Simulation summary

* BaO (100)/Cu₂ZnGeSe₄ (001) interface: r2SCAN+rVV10 work of separation per unit area 0.924 J/m², shortest interatomic distance across the interface 1.92 angstrom, dipole potential step across the interface -2.12 eV
* hexagonal YSi₂ (10-10)/cubic TaN (100) interface, fit 2: r2SCAN+rVV10 work of separation per unit area 1.77 J/m², shortest interatomic distance across the interface 1.97 angstrom, V_CPD 1.57 eV
* CaSi on CdTe(001): r2SCAN with HSE06 band edges (remark: this method failed a lab check: a barrier's change between two contacts on one III–V crystal; this method failed a lab check: a barrier's change between two nitrides or other such compounds on Si or Ge) Schottky barrier to the conduction band 0.00309 eV, Schottky barrier to the valence band 1.24 eV
* Zn₀.₅₆₂₅Cd₀.₄₃₇₅Se₀.₇₅Te₀.₂₅/Zn₀.₅₆₂₅Cd₀.₄₃₇₅Te interface grown on GaSb(001): HSE06 + spin-orbit coupling conduction-band edge of Zn₀.₅₆₂₅Cd₀.₄₃₇₅Te above that of Zn₀.₅₆₂₅Cd₀.₄₃₇₅Se₀.₇₅Te₀.₂₅ 0.654 eV, valence-band edge of Zn₀.₅₆₂₅Cd₀.₄₃₇₅Se₀.₇₅Te₀.₂₅ above that of Zn₀.₅₆₂₅Cd₀.₄₃₇₅Te -0.488 eV, theoretical energy gap of Zn₀.₅₆₂₅Cd₀.₄₃₇₅Se₀.₇₅Te₀.₂₅ 1.42 eV, theoretical energy gap of Zn₀.₅₆₂₅Cd₀.₄₃₇₅Te 1.58 eV
* PtSi (011)/Ba₃V₂O₈ (0001) interface: r2SCAN+rVV10 shortest interatomic distance across the interface 1.70 angstrom, dipole potential step across the interface 3.88 eV
* single-layer GaTe/Co (0001) interface: r2SCAN+rVV10 with HSE06 band edges (remark: this method failed a lab check: a barrier's change between two contacts, against spectra) Schottky barrier to the conduction band 0.573 eV, Schottky barrier to the valence band 1.55 eV
* SrZnO₂ (101) deposited on hexagonal CdS (10-10): r2SCAN+rVV10 with HSE06 band edges valence-band edge of SrZnO₂ above that of CdS -0.599 eV, conduction-band edge of SrZnO₂ above that of CdS 1.06 eV
* In₀.₀₆₂₅Al₀.₂₅Ga₀.₆₈₇₅As/GaAs₀.₈₁₂₅P₀.₁₈₇₅ interface grown on GaAs(001): HSE06 + spin-orbit coupling conduction-band edge of GaAs₀.₈₁₂₅P₀.₁₈₇₅ above that of In₀.₀₆₂₅Al₀.₂₅Ga₀.₆₈₇₅As -0.0374 eV, valence-band edge of In₀.₀₆₂₅Al₀.₂₅Ga₀.₆₈₇₅As above that of GaAs₀.₈₁₂₅P₀.₁₈₇₅ -0.0508 eV, theoretical energy gap of In₀.₀₆₂₅Al₀.₂₅Ga₀.₆₈₇₅As 1.55 eV, theoretical energy gap of GaAs₀.₈₁₂₅P₀.₁₈₇₅ 1.46 eV
* ZnCO₃ (10-14) deposited on ThS₂ (011): r2SCAN+rVV10 with HSE06 band edges valence-band edge of ZnCO₃ above that of ThS₂ -2.21 eV, conduction-band edge of ZnCO₃ above that of ThS₂ 1.98 eV
* SrCaGe (001) covered by Cu₃Sn (100): r2SCAN+rVV10 with HSE06 band edges (remark: this method failed a lab check: a barrier's change between two metals on one substrate) Schottky barrier to the conduction band 0.478 eV, Schottky barrier to the valence band 0.378 eV
* WB (001)/HgIn (10-14) interface, fit 2: r2SCAN+rVV10 work of separation per unit area 1.80 J/m², shortest interatomic distance across the interface 2.54 angstrom, V_CPD 0.503 eV
* Pnma Sb2Se3(100) on P-43m Cu3VSe4(110): r2SCAN+rVV10 work of separation per unit area 0.471 J/m², shortest interatomic distance across the interface 2.35 angstrom, dipole potential step across the interface -0.358 eV
* P63/mmc Ti2AlC(0001) on I41/a BaAu2O4(110): r2SCAN+rVV10 shortest interatomic distance across the interface 1.89 angstrom, dipole potential step across the interface -0.410 eV
* SiS₂ (110) deposited on KAlF₄ (001), fit 2: r2SCAN+rVV10 with HSE06 band edges valence-band edge of SiS₂ above that of KAlF₄ 1.40 eV, conduction-band edge of SiS₂ above that of KAlF₄ -4.42 eV
* F-43m BeS(110) on Pcca BiGaO3(100): r2SCAN+rVV10 with HSE06 band edges valence-band edge of BeS above that of BiGaO₃ 0.754 eV, conduction-band edge of BeS above that of BiGaO₃ 1.89 eV
* I4/mmm In(101) on R-3m Al4C3(0001): r2SCAN+rVV10 (remark: this method failed a lab check: work of separation) work of separation per unit area 0.810 J/m²
* F-43m HfPdSn(110) on Fd-3m Si(110): r2SCAN+rVV10 work of separation per unit area 2.66 J/m², shortest interatomic distance across the interface 2.43 angstrom, dipole potential step across the interface -0.663 eV
* GaAs/In₀.₅Al₀.₅As₀.₃₁₂₅P₀.₆₈₇₅ interface grown on In₀.₅Al₀.₅As₀.₃₁₂₅P₀.₆₈₇₅(110): HSE06 + spin-orbit coupling conduction-band edge of In₀.₅Al₀.₅As₀.₃₁₂₅P₀.₆₈₇₅ above that of GaAs 0.438 eV, valence-band edge of GaAs above that of In₀.₅Al₀.₅As₀.₃₁₂₅P₀.₆₈₇₅ 0.604 eV, theoretical energy gap of GaAs 1.03 eV, theoretical energy gap of In₀.₅Al₀.₅As₀.₃₁₂₅P₀.₆₈₇₅ 2.07 eV
* Nb3B4 (Immm): DFT (r2SCAN) magnetization M 0.0 Bohr magnetons per atom
* SrHg (110)/LaBr₃ (10-11) interface: r2SCAN+rVV10 (remark: this method failed a lab check: work of separation) work of separation per unit area 0.466 J/m²
* Sn (100)/Pd₄S (110) interface, fit 4: r2SCAN+rVV10 work of separation per unit area 3.10 J/m², shortest interatomic distance across the interface 2.58 angstrom, V_CPD -0.750 eV
* PtSi (100)/AlInN₂ (100) [wurtzite (11-20)] interface, fit 2: r2SCAN+rVV10 (remark: this method failed a lab check: work of separation) work of separation per unit area 3.14 J/m²
* P-3m1 SrMg2Bi2(10-11) on I-42d SiO2(101): r2SCAN+rVV10 shortest interatomic distance across the interface 1.96 angstrom
* BaSi₂O₅ (100) covered by TiB₂ (0001): r2SCAN+rVV10 with HSE06 band edges (remark: this method failed a lab check: a barrier's change between two metals on one substrate) Schottky barrier to the conduction band 5.59 eV, Schottky barrier to the valence band 1.09 eV
* Pt (100)/Li₃TaO₄ (001) interface: r2SCAN+rVV10 shortest interatomic distance across the interface 2.15 angstrom, dipole potential step across the interface 1.57 eV
* GeI2 on MoS2: HSE06 with r2SCAN's spin-orbit shift theoretical energy gap of MoS₂ 2.07 eV, theoretical energy gap of GeI₂ 2.66 eV
* monoclinic BiAsO₄ (No. 14): DFT (r2SCAN) crystal density 7.14 g/cm³, energy above the lowest-energy combination of other phases -135 meV atom⁻¹, E_coh 4.18 eV per atom; vs measured: density = 7.14 g/cm³ (monoclinic, 298 K)
* RbHoO₂ (0001)/cubic CdS (110) interface: r2SCAN+rVV10 work of separation per unit area 0.270 J/m², shortest interatomic distance across the interface 3.47 angstrom, dipole potential step across the interface -2.76 eV
* Fm-3m HoAs(100) on Fm-3m CoSi2(110): r2SCAN+rVV10 work of separation per unit area 1.75 J/m², shortest interatomic distance across the interface 2.48 angstrom, V_CPD -1.02 eV
* Bi₂Se₃O₁₀ (100)/Ba₂ZnSb₂ (011) interface: r2SCAN+rVV10 work of separation per unit area 0.877 J/m², shortest interatomic distance across the interface 2.05 angstrom, dipole potential step across the interface 2.21 eV
* Ru (0001)/Pd (111) interface, fit 2: r2SCAN+rVV10 work of separation per unit area 4.42 J/m², shortest interatomic distance across the interface 2.46 angstrom, V_CPD -0.277 eV
* Sc₄C₃ (100) deposited on ScN (100): r2SCAN+rVV10 with HSE06 band edges valence-band edge of Sc₄C₃ above that of ScN 1.09 eV, conduction-band edge of Sc₄C₃ above that of ScN 1.14 eV